Simulation summary

formula; space group; theory; superconducting temperature at other mu star (0.10) [K]; superconducting temperature at other mu star (0.16) [K]
Ni2ZrSn; Fm-3m; r²SCAN; 3.7; 2.1